- TiNbC₂ (P4/mmm): MS2 density of states within about 0.4 eV of the Fermi level 0.291 states/eV per atom
- orthorhombic NiSi (Pnma): r2SCAN density of states within about 0.4 eV of the Fermi level 0.263 states/eV per atom